Calculated properties

* VMoO5 (space group Cm), at 600 K: r2SCAN+U median group velocity vg of the heat carriers in the direction of maximum thermal conductivity 3.5 km s⁻¹, median lifetime of heat-carrying phonons along the direction of highest thermal conductivity 2.4 ps